Task: estimate the CAM-B3LYP result for C10H12N2 in P2_1/c, no. 14 (under 1.5 GPa pressure).
Answer: theoretical Eg^dir 7.859 eV

Task: estimate the DD-r2SCANH result for LaF2I in R-3m, no. 166.
Answer: theoretical Eg^dir 5.804 eV

Task: estimate the HSE result for InGa6P3As4 in R3m (+2% biaxial strain in the (0001) plane).
Answer: theoretical Eg^dir 1.287 eV

Task: estimate the WC result for Cd5Mg3S7Te in Cm, no. 8.
Answer: theoretical Eg^dir 1.280 eV

Task: estimate the HSE result for Sn2Ge2SeTe3 in Pm, no. 6 (+1.6% axial strain in the [010] direction).
Answer: theoretical Eg^dir 0.833 eV

Q: What does QSGW give for SnC in P6_3/mmc, no. 194?
A: The theoretical Eg^dir is 0.522 eV.

Q: What does PBEsol+D3(BJ) give for LaSO in Cmce, no. 64 ((010) biaxial strain, ε∥ = -3.6%, ε⊥ = 0)?
A: The theoretical Eg^dir is 1.946 eV.

Measurements on Cu2HgSnSe4 (tetragonal, I-42m) find a band gap of 0.17 eV.
Q: What does HSE12s give for kesterite Cu2HgSnSe4?
A: The theoretical Eg^dir is 0.418 eV.

Q: What does revPBE0 give for Yb2H3Br in P-3m1, no. 164 (remark: 4f levels left out)?
A: The theoretical Eg^dir is 3.774 eV.

Task: estimate the HSE06+D3 result for BiTe2Cl4 in P-1 (on the lattice of BiTe2Br4).
Answer: theoretical Eg^dir 1.877 eV

Q: What does GW (G₀W₀@r2SCAN) give for cubic K3AlF6 (biaxially strained by +2% in the (001) plane)?
A: The theoretical Eg^dir is 10.39 eV.

Q: What does HSE give for SbAs3Te6 in P2_1/m, no. 11?
A: The theoretical Eg^dir is 0.843 eV.

Task: estimate the HSE06+D3(BJ) result for TiS2 in P63/mmc (remark: doubtful).
Answer: theoretical Eg^dir 1.583 eV

Task: estimate the HSE06+D3 result for C5H6N2O4 in P-1, no. 2 (under 3 GPa pressure).
Answer: theoretical Eg^dir 4.870 eV

Q: What does HISS give for C3S8 in P-1, no. 2 (under 1.5 GPa pressure)?
A: The theoretical Eg^dir is 2.894 eV.

Experiment gives unstrained TiO2 (brookite, Pbca) a band gap of 3.2 eV (direct).
Task: estimate the vdW-DF-cx result for brookite TiO2 in Pbca, no. 61 (uniaxially strained by +1.5% along [100], zero transverse strain).
Answer: theoretical Eg^dir 2.213 eV